Within r²SCAN, interstitial B in α-quartz SiO2 (P3221) (charge +1, C1 symmetry) (remark: the structure may be metastable in r2SCAN) is found to have a mean separation of the defect's boron atom from 2 neighbouring oxygen atoms of 1.308 angstrom and a net μ_spin of 0 μ_B.